DFT results

r²SCAN+rVV10 run on bare Cu(111), RuO4 adsorbed on a full inhibitor layer of CF3COOH (bound by CF3COOH → C2O2F3* + ½ H2; 6.1 per nm²), 1.48 nm² cell (remark: it binds more strongly between the inhibitors) finished: closest approach of the molecule's Ru to any inhibitor F atom = 3.17 Å, height of the precursor's Ru relative to the undisturbed layer's topmost non-H atom = 2.9 Å, Bader charge of the adsorbate = 0.00 e